rev-vdW-DF2//r²SCAN+rVV10 run on Mo (110), bare, MoO2Cl2 adsorbed on a full inhibitor layer of 1,3-dimethylimidazol-2-ylidene (bound by IMe → C5H7N2* + ½ H2; 2.6 per nm²), simulation cell cross-section 1.54 nm² (remark: not checked against measurements; the inhibitors move aside, over an unknown barrier) finished: adsorption energy for molecular (undissociated) adsorption, negative if favorable = -1.46 eV
LAK on r²SCAN geometries run on amorphous phase of In-Ga-Zn-O with 3:1:2 cation stoichiometry, H atom (neighbours Zn at 1.65 Å (which has 3 O), Zn at 1.72 Å (4 O); nearest O at 2.67 and 2.70 Å) at interstitial H (charge -1; as H on metal; nearest metals Zn at 1.7 Å, Zn at 1.7 Å, In at 3.0 Å, In at 3.2 Å and Ga at 3.3 Å) (remark: such values missed their lab check, which had only other elements; a learned potential made the glass; the structure isn't a minimum in HSE06; usually not the lowest form at this charge; includes a lasting rearrangement of the glass) finished: ²H NMR quadrupolar coupling parameter C_Q = 0.071 MHz, asymmetry parameter η of the electric field gradient tensor = 0.27